DFT results

1. palladium ditelluride (0001)/beryllium telluride (110) stack: r²SCAN+rVV10 (remark: this method failed a lab check: work of separation) work of separation W_sep 0.179 J m⁻²
2. tantalum carbide (100)/aluminum fluoride (011̄2) stack: r²SCAN+rVV10 minimum interfacial distance 2.26 Å, interface dipole Δ -0.561 eV
3. tin dioxide (100)/tricalcium tungstate (010) stack, lattice match 2: r²SCAN+rVV10 work of separation W_sep 2.20 J m⁻², minimum interfacial distance 2.01 Å, interface dipole Δ 2.24 eV
4. Im-3m Mo(100) on P2/c ScTaO4(010): r²SCAN+rVV10 minimum interfacial distance 2.10 Å, interface dipole Δ 0.518 eV
5. Hf₅Al₂N₃ (R3̄m, #166): r²SCAN shear elastic modulus 131 GPa, E 317 GPa
6. neodymium hexaboride (111)/copper(100) stack, lattice match 3: r²SCAN+rVV10 work of separation W_sep 2.33 J m⁻², minimum interfacial distance 2.02 Å, work function difference (NdB₆ minus Cu) -0.521 eV
7. lithium(100)/bismuth iridate (100) stack, lattice match 4: r²SCAN+rVV10 work of separation W_sep 3.45 J m⁻², minimum interfacial distance 1.76 Å, work function difference (Li minus Bi₂Ir₂O₇) -1.93 eV
8. junction between Zn₀.₁₂₅Cd₀.₁₈₇₅Mg₀.₆₈₇₅S and HgₓMg₁₋ₓS (x = 0.0625) grown on Hg₀.₃₁₂₅Mg₀.₆₈₇₅S(001): HSE06 + SOC band offset CBM(Hg₀.₀₆₂₅Mg₀.₉₃₇₅S) − CBM(Zn₀.₁₂₅Cd₀.₁₈₇₅Mg₀.₆₈₇₅S) -0.0180 eV, band offset VBM(Zn₀.₁₂₅Cd₀.₁₈₇₅Mg₀.₆₈₇₅S) − VBM(Hg₀.₀₆₂₅Mg₀.₉₃₇₅S) 0.0961 eV, theoretical Eg(Zn₀.₁₂₅Cd₀.₁₈₇₅Mg₀.₆₈₇₅S) 3.68 eV, theoretical Eg(Hg₀.₀₆₂₅Mg₀.₉₃₇₅S) 3.75 eV